First-principles data

At the vdW-DF-cx level, the (11$\bar{2}$0) surface of trigonal SrVZnF$_{6}$ (P312, No. 149) (10.8 Å thick film) (remark: doubtful: it includes the strain energy of another functional's geometry) shows a surface energy γ of 0.84 J m⁻².
According to hybrid DFT (HSE06), the (11$\bar{2}$0) surface of rhombohedral Ni$_{3}$Fe (R$\bar{3}$m, No. 166) (4.9 Å thick film) (remark: doubtful: it includes the strain energy of another functional's geometry) has a surface energy γ of 1.75 J m⁻².
According to r²SCAN+SOC, the (100) surface of tetragonal Ba$_{2}$Y$_{2}$Bi$_{2}$S (I4/mmm, No. 139) (12.9 Å thick film) (remark: doubtful: it includes the strain energy of another functional's geometry) has a surface energy γ of 0.58 J m⁻².
At the DFT-PBEsol level, the (100) surface of MnFe5Ni6 (C2/m) (18.2 Å film) shows a surface energy γ of 2.56 J m⁻².
At the MS-B86bl level, the (001) surface of monoclinic NbCuTe$_{2}$ (P2$_{1}$/m, No. 11) (20.6 Å thick film) (remark: doubtful: it includes the strain energy of another functional's geometry) shows a surface energy γ of 0.44 J m⁻².
At the hybrid DFT (HSE06) level, the (010) surface of monoclinic Ga$_{2}$AlAsSe$_{3}$ (Cm, No. 8) (3.9 Å thick film) shows a surface energy γ of 0.35 J m⁻².
At the DFT-PBEsol level, the (110) surface of tetragonal Hf$_{3}$TaMn$_{4}$ (P4/mmm, No. 123) (8.7 Å thick film) shows a surface energy γ of 2.51 J m⁻².
According to DFT-PBEsol, the (11-20) surface of NaLiZnTe2 (P3m1) (11.0 Å film) has a surface energy γ of 0.30 J m⁻².
At the hybrid DFT (HSE06) level, the (11$\bar{2}$0) surface of rhombohedral BaIrGa$_{2}$ (R$\bar{3}$m, No. 166) (8.6 Å thick film) (remark: doubtful: it includes the strain energy of another functional's geometry) shows a surface energy γ of 0.98 J m⁻².
According to MACE-MPA-0 (machine-learned potential), the (10$\bar{1}$1) surface of rhombohedral Fe$_{4}$Ni (R$\bar{3}$m, No. 166) (6.3 Å thick film) has a surface energy γ of 2.29 J m⁻².
According to r²SCAN+rVV10, the (110) surface of Co3Ga2Al (P4/mmm) (4.0 Å film) (remark: doubtful: it includes the strain energy of another functional's geometry) has a surface energy γ of 1.97 J m⁻².
At the DFT (LDA) level, the (110) surface of tetragonal Nb$_{5}$Ir$_{4}$Pd (P4/mmm, No. 123) (6.0 Å thick film) (remark: doubtful: it includes the strain energy of another functional's geometry) shows a surface energy γ of 3.18 J m⁻².
At the hybrid DFT (HSE06) level, the (11$\bar{2}$0) surface of trigonal La$_{3}$BiS$_{2}$ (P$\bar{3}$m1, No. 164) (4.3 Å thick film) (remark: doubtful: it includes the strain energy of another functional's geometry) shows a surface energy γ of 0.84 J m⁻².
At the PET-OMat-S (machine-learned potential) level, the (110) surface of Sc2RhZn (P4/mmm) (9.1 Å film) shows a surface energy γ of 1.24 J m⁻².
According to hybrid DFT (HSE06), the (10$\bar{1}$1) surface of rhombohedral Au$_{7}$Ag$_{6}$ (R$\bar{3}$m, No. 166) (13.9 Å thick film) (remark: doubtful: it includes the strain energy of another functional's geometry) has a surface energy γ of 0.77 J m⁻².
According to DFT (r2SCAN), the (10$\bar{1}$0) surface of C14 Laves phase BaMg$_{2}$ (11.3 Å thick film) has a surface energy γ of 0.48 J m⁻².
According to DFT (r2SCAN), the (110) surface of tetragonal Ba$_{2}$Zn (I4/mmm, No. 139) (5.7 Å thick film) has a surface energy γ of 0.39 J m⁻².
At the HISS level, the (100) surface of tetragonal Fe$_{3}$Pt (I4/mmm, No. 139) (3.7 Å thick film) (remark: doubtful: it includes the strain energy of another functional's geometry) shows a surface energy γ of 1.73 J m⁻².
According to DFT-PBEsol, the (110) surface of HfTaAg (P4/nmm) (14.4 Å film) has a surface energy γ of 1.96 J m⁻².
At the WC level, the (11-20) surface of Ti2CuAl4 (R3m) (7.0 Å film) (remark: doubtful: it includes the strain energy of another functional's geometry) shows a surface energy γ of 1.55 J m⁻².
At the DFT (r2SCAN) level, the (10-10) surface of TaMoSi (P-62m) (11.9 Å film) shows a surface energy γ of 2.91 J m⁻².
At the vdW-DF-cx level, the (010) surface of monoclinic Y$_{3}$CoTe (P2$_{1}$/m, No. 11) (5.8 Å thick film) (remark: doubtful: it includes the strain energy of another functional's geometry) shows a surface energy γ of 1.32 J m⁻².
At the DFT-PBEsol level, the (110) surface of cubic CaAuBi (19.4 Å thick film) shows a surface energy γ of 0.75 J m⁻².
According to HISS, the (110) surface of tetragonal Ba$_{5}$AuAg$_{4}$ (P4/mmm, No. 123) (8.5 Å thick film) (remark: doubtful: it includes the strain energy of another functional's geometry) has a surface energy γ of 0.43 J m⁻².
According to DFT (r2SCAN), the (100) surface of tetragonal In$_{4}$GeS$_{3}$ (I4/mmm, No. 139) (11.2 Å thick film) has a surface energy γ of 0.33 J m⁻².
At the DFT (LDA) level, the (100) surface of monoclinic NiAuSn$_{3}$ (P2$_{1}$/c, No. 14) (13.1 Å thick film) (remark: doubtful: it includes the strain energy of another functional's geometry) shows a surface energy γ of 0.75 J m⁻².
According to DFT (LDA), the (101) surface of tetragonal Mg$_{4}$AgGa$_{5}$ (P4/mmm, No. 123) (6.0 Å thick film) (remark: doubtful: it includes the strain energy of another functional's geometry) has a surface energy γ of 0.82 J m⁻².
According to DFT-PBEsol, the (110) surface of Pt4AuCu (P4/mmm) (7.8 Å film) has a surface energy γ of 2.00 J m⁻².
At the hybrid DFT (HSE06) level, the (110) surface of monoclinic PdAu$_{2}$Sn$_{4}$ (C2/m, No. 12) (11.7 Å thick film) (remark: doubtful: it includes the strain energy of another functional's geometry) shows a surface energy γ of 0.78 J m⁻².
At the SevenNet-0 (machine-learned potential) level, the (100) surface of tetragonal Pr$_{2}$BiO$_{2}$ (I4/mmm, No. 139) (5.9 Å thick film) shows a surface energy γ of 0.65 J m⁻².
According to PET-MAD-S 1.6 (machine-learned potential), the (11$\bar{2}$0) surface of trigonal HfTaCN (P3m1, No. 156) (7.7 Å thick film) has a surface energy γ of 3.24 J m⁻².
According to r²SCAN+SOC, the (10$\bar{1}$0) surface of hexagonal ZrPo (P6$_{3}$/mmc, No. 194) (13.0 Å thick film) (remark: doubtful: it includes the strain energy of another functional's geometry) has a surface energy γ of 0.23 J m⁻².